{"compound": "•Ge≡Ge3 defect near the GeO2/Ge(001) interface", "system": "0.9 Å into the Ge from interface 1, total charge 0, reaction: Ge-H + HF → Ge-F + H2", "method": "r2SCAN + transition-state theory with a kT/h prefactor", "remark": "one path at one site in one model; not checked against measurements", "order of magnitude, log10(k/s⁻¹), of the forward rate with zero-point vibrational energy correction at 125 °C": -7.0, "order of magnitude, log10(k/s⁻¹), of the forward rate with zero-point vibrational energy correction at 400 °C": 1.4, "base-10 logarithm of the reverse rate constant (s⁻¹) including zero-point energy at 125 °C": -5.2, "base-10 logarithm of the reverse rate constant (s⁻¹) including zero-point energy at 400 °C": 2.5}